DFT results

In4Sn in #87; r²SCAN+rVV10, for the best-conducting or the mean polarisation; energy of the lowest plasmon for the best-conducting or the mean polarisation 11.65 eV
IrGaGe in #216; r²SCAN, for the best-conducting or the mean polarisation; energy of the lowest plasmon for the best-conducting or the mean polarisation 19.66 eV
Nb5Pd4As4 in #87; r²SCAN, for the best-conducting or the mean polarisation (remark: above a zero of ε1 at 0.43 eV that is too damped to count); energy of the lowest plasmon for the best-conducting or the mean polarisation 21.16 eV
BaSnGe3 in I4mm; r²SCAN, for the best-conducting or the mean polarisation; energy of the lowest plasmon for the best-conducting or the mean polarisation 12.14 eV
PdSn2 in #225; r²SCAN, for the best-conducting or the mean polarisation; energy of the lowest plasmon for the best-conducting or the mean polarisation 13.35 eV
TaPd2 in Immm; r²SCAN, for the best-conducting or the mean polarisation (remark: above a zero of ε1 at 1.77 eV that is too damped to count); energy of the lowest plasmon for the best-conducting or the mean polarisation 10.47 eV
SrPd2Tl2 in #139, wavelength: 633, thickness: 10; PBEsol, for the best-conducting or the mean polarisation; energy of the lowest plasmon for the best-conducting or the mean polarisation 9.64 eV
PdAsS in #198, wavelength: 633, thickness: 10; PBEsol, for the best-conducting or the mean polarisation; energy of the lowest plasmon for the best-conducting or the mean polarisation 20.27 eV
ZnInN in #129; r²SCAN+rVV10, for the best-conducting or the mean polarisation; energy of the lowest plasmon for the best-conducting or the mean polarisation 10.85 eV
K2Ba2Pt in P-3m1, wavelength: 633, thickness: 10; r²SCAN, for the best-conducting or the mean polarisation; energy of the lowest plasmon for the best-conducting or the mean polarisation 2.80 eV
Li2NiSn2 in #141; r²SCAN, for the best-conducting or the mean polarisation (remark: above a zero of ε1 at 1.99 eV that is too damped to count); energy of the lowest plasmon for the best-conducting or the mean polarisation 13.71 eV
CsI3Br in P-6m2; r²SCAN+rVV10, for the best-conducting or the mean polarisation; energy of the lowest plasmon for the best-conducting or the mean polarisation 4.45 eV
Ca2ThS3 in #164, wavelength: 633, thickness: 200; PBEsol, for the best-conducting or the mean polarisation (remark: above a zero of ε1 at 1.77 eV that is too damped to count); energy of the lowest plasmon for the best-conducting or the mean polarisation 11.66 eV
BaRhPd in #74; r²SCAN, for the best-conducting or the mean polarisation; energy of the lowest plasmon for the best-conducting or the mean polarisation 8.81 eV
Y5Se7 in #12; r²SCAN, for the best-conducting or the mean polarisation; energy of the lowest plasmon for the best-conducting or the mean polarisation 1.08 eV
ScCuAs2 in P4/nmm, wavelength: 1550, thickness: 10; PBEsol, for the best-conducting or the mean polarisation (remark: above a zero of ε1 at 2.10 eV that is too damped to count); energy of the lowest plasmon for the best-conducting or the mean polarisation 17.74 eV